According to r2SCAN+rVV10, Cs2Sn(NH2)6 (space group P-3) has a computed energy band gap of 3.37 eV.